The band of the O-H stretch of OH bonded to Hf (the 3rd highest in wavenumber of 3 such; one mode per cell) at the reacting site before the step Hf-O-H* + ZnEt2 → Hf-O-ZnEt* + C2H6 (earlier: HfCl4 binds at O-H and loses Cl as HCl, then H2O replaces the grafted group's Cl with OH, releasing HCl (three times)) on α-cristobalite SiO2(101) slab bearing 4.9 single silanols (≡Si-OH) per square nanometer of surface (in-plane cell area of 1.6 nm²) was studied in r2SCAN+rVV10 (remark: not checked against measurements), where its I_IR per cell (E ⊥ surface) equals 19 km/mol.

The band of the Si-Cl stretch of Cl bonded to Si (the higher in wavenumber of 2 such; one mode per cell) on Cl-saturated Si(100)-2×1 (two Cl per dimer, one on each Si) (in-plane cell area of 1.2 nm²) was studied in rev-vdW-DF2 (remark: not checked against measurements), where its I_IR per cell (E ⊥ surface) equals 92 km/mol.

Within DFT-PBEsol, the band of the scissor of NH2 bonded to Si (2 modes per cell) at the reacting site after the step N-H* + SiPh(OMe)3 → N-SiPh(OMe)2* + MeOH on β-Si3N4(0001) with surface densities of 6.0 nm⁻² for NH2 and 6.0 nm⁻² for NH (in-plane cell area of 1.5 nm²) (remark: not checked against measurements; the product may have lower forms) is found to have an I_IR per cell (E ⊥ surface) of 25 km/mol.

Within rev-vdW-DF2, the band of the symmetric Si-Cl stretch of Cl bonded to Si (mixed with the skeletal bend at Si bonded to two Cl, O and Si; Si-Si stretch of Si bonded to three Cl and Si; the 3rd highest in wavenumber of 3 such; one mode per cell) at the reacting site after the step O-H* + Si2Cl6 → O-Si(SiCl3)Cl2* + HCl (SiCl3 = trichlorosilyl) on amorphous InGaZnO4 with 6.9 OH/nm² (in-plane cell area of 1.2 nm²) (remark: not checked against measurements; one small patch, and a learned potential made the glass; the product may have lower forms) is found to have an I_IR per cell (E ⊥ surface) of 6.1 km/mol.

The band of the twist of CH2 bonded to C and Si (mixed with the rock of CH3 bonded to C; the higher in wavenumber of 2 such; one mode per cell) at the reacting site after the step O-H* + Si(nPr)Cl3 → O-Si(nPr)Cl2* + HCl on hydroxylated monoclinic HfO2(-111) with terminal and bridging OH densities of 2.3 and 2.3 nm⁻² respectively (in-plane cell area of 1.3 nm²) was studied in DFT-PBEsol (remark: not checked against measurements; the product may have lower forms; rough, from few k-points), where its infrared band strength per cell, summed over the two in-plane axes equals 2.4 km/mol.

Within rev-vdW-DF2, the band of the antisymmetric Mo-O stretch of O bonded to Mo and Ru (one mode per cell) at the reacting site before the step MoO2Cl* → MoO2* + Cl* (earlier: MoO2Cl2 dissociates at its bond to Cl) on uncovered (0001) face of ruthenium (in-plane cell area of 1.0 nm²) (remark: not checked against measurements) is found to have an I_IR per cell (E ⊥ surface) of 0.0 km/mol.

The band of the twist of CH2 bonded to C and three Mo (mixed with the antisymmetric deformation of CH3 bonded to C; rock of CH3 bonded to C; one mode per cell) at the reacting site after the step ZnEt2 → ZnEt* + Et* on uncovered (110) face of molybdenum (in-plane cell area of 1.1 nm²) was studied in r2SCAN+rVV10 (remark: not checked against measurements; the product may have lower forms), where its I_IR per cell (E ⊥ surface) equals 0.0 km/mol.